First-principles data

Hf2TiNiSi8 (#6), under biaxial strain of +4.5% in the (001) plane / PBEsol / distance from nickel to the furthest atom in its first coordination sphere: 2.477 Å / out-of-plane strain normal to (001): -4.691 %
ordered Cd0.4Zn0.6S0.8Se0.2 (#160), under biaxial strain of -3.6% in the (0001) plane / HSEsol / theoretical Eg (direct): 1.427 eV